Simulation summary

Formula & Space group & Case & Theory & Remark & Result \\
\hline
WOCl4 adsorbed on Si(111), with one H on each top Si atom & - & coverage 0.87 per nm², intact & r2SCAN+rVV10 & not checked against measurements; the gap nearly closes, so it's sensitive to the cell and method & energy of adsorption, negative when adsorption is favorable -0.44 eV \\
the reaction Si2* → 2 Si* on Al/Ni-terminated NiAl(110) & - & - & harmonic transition-state theory on optB88-vdW//rev-vdW-DF2 & the same calculation in rev-vdW-DF2 missed its lab check on barriers; the saddle has no imaginary mode on a rigid slab & log10 k_f(200 °C) in s⁻¹ 10.0; log10 k_f(300 °C) in s⁻¹ 10.5; log10 k_f(400 °C) in s⁻¹ 10.8; log10 of the reverse rate constant in s⁻¹ at 300 °C, per site at unit coverages 12.7 \\
zinc-blende AlAs & - & B-for-As substitution, charge -2, defect conc. 1E20 cm-3, w/o free-carrier scattering & r2SCAN + T-matrix and Boltzmann transport & this method missed its lab check on dopants that give free carriers; the defect's scattering is probably a little low & LTC at 300 K with a 20 nm boundary MFP 7.29 W/(m K); LTC at 300 K with a 100 nm boundary MFP 16.5 W/(m K); LTC at 300 K with a 1000 nm boundary MFP 33.8 W/(m K) \\
amorphous InGaZnO₄ with a low mass density of 5.53 g cm⁻³ & - & Ga atom (bonded to 4 O at 1.82 to 1.93 Å), quenched, defect-free, sample ID 8 & HSE06 on r2SCAN geometries & such values missed their lab check; a learned potential made the glass; the sign means little, as η is near 1 & ⁷¹Ga NMR quadrupolar coupling parameter C_Q 23.5 MHz \\
one Co adatom on 0.25 ML C/Ru(0001) & - & - & r2SCAN+rVV10 & not checked against measurements; the added element's arrangement is assumed & lowest hopping diffusion barrier 0.448 eV \\
the gas-phase reaction AlBr3(NCMe) → AlBr3 + MeCN & - & NCMe: acetonitrile & a collision-limit estimate on PBE0-D3(BJ) & not checked against measurements & upper limit of log10 k∞ (k∞ in s⁻¹) at 200 °C 4.8; upper limit of log10 k∞ (k∞ in s⁻¹) at 300 °C 7.1; upper limit of log10 k∞ (k∞ in s⁻¹) at 400 °C 8.7 \\
bare Cu₂O(111) surface & - & ordered monolayer of the sulfonic acid C8H18O3S (R-SO3H → RSO3* + H*, R = octyl, H* on a surface anion), 4.84 × 10¹⁴ molecules/cm², 3 per cell & BEEF-vdW on rev-vdW-DF2 geometries & this kind of calculation missed its lab check; such changes were mostly too negative; a non-stoichiometric surface may be more stable; not every molecule is bonded to the surface; protons moved, so the layer isn't quite the equation's product; includes a rearrangement of the surface & ΔΦ (vacuum level shift, no band bending) -0.51 eV \\
amorphous HfO₂ with 6.7 OH/nm² & - & reaction HfCl4 → HfCl3* + Cl* at a full inhibitor layer of (dimethylamino)trimethylsilane (bound by SiMe3(NMe2) + H* → SiC3H9* + C2H7N; 2.5 per nm²), less one molecule per cell,, surface cell area 1.19 nm², p = 10 Pa & transition-state theory on rev-vdW-DF2//r2SCAN+rVV10 & not checked against measurements; an unconfirmed saddle; in the adsorbed product the ligand only bridges to the surface; one patch of a glass that a learned potential made; with estimated vibrations & base-10 logarithm of the reverse rate coefficient in s⁻¹ at 250 °C 6.1 \\
NiSi₂ & Fm3̄m, cubic & freestanding NW (wire axis ∥ [110], D = 0.81 nm), 15-atom Ni₅Si₁₀ repeat unit & PBEsol on rescaled r2SCAN geometries & this method missed its lab check on elements' work functions; run without spin, though it may be magnetic & work function 4.64 eV \\
hydroxylated m-ZrO₂(1̄11) with 4.5 bridging OH/nm² & - & inhibitor layer of butanal (bound by butanal + H* → C4H9O*), in-plane cell area 1.33 nm² & r2SCAN+rVV10 & this method missed its lab check on layers' densities and losses & areal density at saturation (limit: no sites left, or further molecules bound more than 0.5 eV less strongly than the first) 3.0 molecules per nm² \\
one H2 molecule on free-standing monolayer 1H-WS2 with one S vacancy in the upper face & - & - & RPBE-D3(0) on r2SCAN+rVV10 geometries & r2SCAN+rVV10 missed its lab check on the few such cases measured; one such state, which may not be the lowest & energy relative to the free gas (dissociated and chemisorbed) -0.27 eV \\
gaseous Ni(OH) & - & name: hydroxonickel & ωB97M-V//ωB97X-D3(BJ) & - & spin degeneracy of the electronic ground state 2 \\
the reaction Ni(CH3CH(CH3)NC(CH2)NCH(CH3)CH3)(iPr-amd)* → Ni(iPr-amd)* + CH3CH(CH3)NC(CH2)NCH(CH3)CH3* on Ni/Si-terminated NiSi(111) & - & iPr-amd: N,N'-diisopropylacetamidinate & optB88-vdW//rev-vdW-DF2 & this method puts whole depositions too far uphill & energy change of the surface reaction, each species adsorbed on its own -1.24 eV \\
complex of one oxygen vacancy and 2 hydrogen atoms near the a-Al₂O₃/a-InGaZnO₄ interface & - & at a depth of 2.5 Å in amorphous InGaZnO₄ from interface 2 & TASK & one site in one model; shallow levels aren't counted; the passivant doesn't stay bonded at the defect; includes a wider rearrangement of the stack & stable charge state at the VBM of amorphous InGaZnO₄ 4 e; thermodynamically stable charge state for E_F at the a-InGaZnO₄ CBM 2 e \\
reaction Ir(acac)(CO)2* + O* → Ir(CO)2* + CH3C(O)2CHC(CH3)O* on Ir(211) & - & acac: acetylacetonate & rev-vdW-DF2 & this method missed its lab check; the saddle is only one stage's, and another may be higher; DFT didn't follow the whole path; the saddle is mainly another motion than the bond's breaking & transition-state energy relative to the separately adsorbed reactants 2.27 eV \\
reaction Sc(Cp)* → Sc(cyclo[CCHCHCHCH])* + H* on Al/Sc-terminated Al3Sc(111) precovered with 13.8 Al per nm² & - & slab cell with a surface area of 1.16 nm² & optB88-vdW//rev-vdW-DF2 & the same calculation in rev-vdW-DF2 missed its lab check on clean surfaces' barriers & E_TS − E_IS, with the adsorbed reactant as initial state 1.69 eV; transition-state energy relative to that on the clean surface, both referenced to the gas phase 0.75 eV \\
gas-phase reaction CrF2 → CrF + F & - & - & r2SCAN-D4//PBE0-D3(BJ) & - & bond dissociation enthalpy at 298 K 496.3 kJ/mol \\
a-SiO₂ with a low mass density & - & one H2 molecule, most favorable site in one cell, center to nearest glass atom 3.14 Å before insertion, shortest contact after insertion 2.87 Å for H–O & r2SCAN+rVV10 & not checked against measurements; the glass is a bond-switching model & solution energy (relative to the free gas, negative if bound) -0.11 eV; ZPE term in the dissolution energy 0.05 eV \\
CoCaSi & P4/nmm, tetragonal & geometry optimized at the r²SCAN level & HSE06 & without dispersion, so weakly bound layers or chains may lie too far apart & ⟨v_F⟩ 6.21 ×10⁵ m/s \\
amorphous InZnO_x (In/Zn = 1/2) & - & O atom (bonded to 2 In and 2 Zn at 1.96 to 2.20 Å), quenched, defect-free, sample ID 2 & r2SCAN & such values missed their lab check; a learned potential made the glass & NQCC C_Q for ¹⁷O 1.77 MHz; EFG asymmetry parameter η 0.70 \\
INT2 for Si–O cleavage by H₂SO₄ in the SiO₂ cluster model Si(OH)₂F-OSiH₃ in aqueous solution & - & 3 further explicit waters, etchant at 1 mol/L, its parts already together, associative path; at this point: adduct & ωB97M-V/SMD//B3LYP-D4 & - & WBI of the Si–O bond to the leaving group 0.37; IAO charge on the central Si atom 1.94 e; IAO partial charge of the leaving oxygen atom -0.83 e \\
hexafluoroacetylacetone (enol) adsorbed on Mo(110), with half a layer of O in threefold hollows (2×1) & - & molecularly adsorbed at 0.89 per nm² & r2SCAN+rVV10 & at best metastable, as a reacted form is lower in r2SCAN+rVV10 & total Bader charge summed over the adsorbate atoms, net of nuclear charge -1.11 e; work function change upon adsorption -0.11 eV \\
H at the Rh/TaN coincidence phase boundary, (111) plane of Rh against the Ta-terminated (0001) plane of WC-type TaN & - & 1.00 nm² of interface per solute atom, surface cell ratio 16:13, relative rotation 13.9°, residual TaN strain 1.5% / 1.5% & PBEsol & the same calculation in r2SCAN missed its lab check; an idealized interface, with no sites tried inside the TaN; the conductor would break within itself first & effect of solute on work of separation, per solute atom, Rice-Wang (positive = cohesion-enhancing, negative = embrittling), TaN-side fracture surface carrying the solute -1.25 eV \\
Cu(100) with its terrace covered by 1.0 Cl per nm² & - & etch step *CuCl + *Cl → CuCl2(g) (the Cu is an adatom, and takes Cl from the terrace), 1.01 nm² slab cell & transition-state theory on r2SCAN+rVV10 & not checked against measurements; a higher saddle may lie on the way; the products lie above the transition state & base-10 logarithm of the rate constant over the barrier, in s⁻¹, at 25 °C 9.6; base-10 logarithm of the rate constant over the barrier, in s⁻¹, at 250 °C 11.0; base-10 logarithm of the rate constant over the barrier, in s⁻¹, at 600 °C 11.7 \\
orthorhombic Pca2_1 Hf₀.₅Zr₀.₅O₂ with Gd and Ti on 12.5% and 6.25% of the cation sites and compensating V_O on 3.12% of the O sites & - & σ = 0, Hf₁₃Zr₁₃Gd₄Ti₂O₆₂ SQS (one configuration), homogeneous P reversal through Pbcm, O anions traversing the metal planes & HSE06 on r2SCAN+rVV10 geometries & not checked against measurements; the polar phase is strongly distorted & polarization switching barrier 154.1 meV per formula unit \\
reaction SnOBr₂(g) + e⁻ → SnBr₂⁺(g) + O⁻(g) + e⁻ & - & - & ωB97M-V//ωB97X-D3(BJ) & not checked against measurements & thermochemical threshold E_th(0 K) 10.30 eV \\
InAs & F4̄3m, cubic & (111) coherent twin boundary, rotational twin & HSE06 on r2SCAN geometries & not checked against measurements & fault energy per unit area 13.0 mJ/m² \\
amorphous GaZnO_x (Ga/Zn = 2/1) & - & Ga atom (with a share of the trapped electrons; neighbours O at 1.87, 1.89 and 1.97 Å; nearest metal Ga at 2.38 Å; 3.97 Å from the defect) at interstitial H (charge -1; as a hydroxyl; nearest metals Ga at 2.4 Å, Ga at 2.4 Å, Ga at 2.5 Å, Ga at 2.5 Å and Ga at 2.6 Å) & r2SCAN & a learned potential made the glass; metals trap two of the electrons, and in HSE06 such forms are almost never as stable as charge +1 & additional s electron count in the atom's sphere compared with its defect-free value 0.10 \\
gas-phase reaction e + GeH(SiH₃) → SiH₃⁺ + GeH + 2e & - & - & CCSD(T)//ωB97X-D3(BJ) & not checked against measurements & thermochemical threshold E_th(0 K) 10.50 eV \\
amorphous SiO₂ layer on beta-Ga₂O₃(010) & - & O atom (bonded to 2 Si at 1.61 Å with an angle of 127°; 6.2 Å into the amorphous SiO2 from the interface) in a stack & HSE06 & one small model of the interface & ground-state IAO charge of O -0.92 e \\
O interstitial in amorphous In-Ga-O (In:Ga = 1:1) & - & at a site where it rests at charge 0 as a peroxide ion, with O bonded to In at 2.24 Å, In at 2.39 Å, In at 2.63 Å, and O bonded to In at 2.13 Å, In at 2.17 Å, Ga at 2.34 Å & HSE06 (relaxed in HSE06) & a learned potential made the glass; not checked against measurements, and a related check on crystals missed; one site in one model; a lower form of another sort isn't counted & (0/−) level's depth below the conduction band minimum 0.67 eV; (−/2−) level's depth below the conduction band minimum 1.59 eV; (0/−) level relative to the valence band maximum 1.96 eV; (−/2−) level relative to the valence band maximum 1.04 eV \\
reaction in water in which the HO₂⁻ anion oxidizes the Ge–H bond of Ge(OH)₃-H & - & 3 additional explicit water molecules, 1 M etchant, stepwise oxidation & LC-ωPBE-D3(BJ)/SMD//B3LYP-D4 & this method missed its lab check; ωB97M-V's barriers for Ge and SiGe are far above those from measured etch rates & largest free energy barrier at 25 °C measured from the reactants or any preceding minimum 122.2 kJ/mol; decadic logarithm of the Eyring–Polanyi rate per bond in s⁻¹ at 25 °C with etchant at 1 mol dm⁻³ -8.6 \\